alpha-AuTi, -2% (001) biaxial strain by rSCAN (remark: doubtful) => strain energy per atom 6.495 meV per atom
monoclinic ordered NiSi0.25Ge0.75 in Pm, monoclinic, -1.5% (010) biaxial strain by r²SCAN (remark: doubtful) => strain energy per atom 3.963 meV per atom
rhombohedral In4Te2SeS in R3m, rhombohedral, +2.25% biaxial strain parallel to (0001), zero out-of-plane strain by LDA => strain energy per atom 7.812 meV per atom, mean in-plane normal stress in the tension-positive convention 1.745 GPa
orthorhombic Mg2Sn3Se2Te3 in Immm, orthorhombic, -0.75% (001) biaxial strain by PET-MAD-S 1.6 (machine-learned potential) => strain energy per atom 0.876 meV per atom, mean in-plane normal stress in the tension-positive convention -0.672 GPa
rhombohedral GaCoNi2O6 in R3, rhombohedral, +1% (0001) biaxial strain by MACE-MPA-0 (machine-learned potential) => strain energy per atom 1.811 meV per atom, mean in-plane normal stress in the tension-positive convention 2.990 GPa
InTaO4 in Cmcm, -1.6% biaxial strain in the (001) plane by PET-OMAD-S (machine-learned potential) => strain energy per atom 3.813 meV per atom, mean in-plane normal stress in the tension-positive convention -2.530 GPa
Mg3ZnV2O8 in R-3m, -2.4% uniaxial strain along [0001] by MACE-MPA-0 (machine-learned potential) => strain energy per atom 3.782 meV per atom, uniaxial normal stress (compression negative) -4.521 GPa
Ni5AgIn9 in P31m, -1% biaxial strain in the (0001) plane by r²SCAN (remark: doubtful) => strain energy per atom 2.321 meV per atom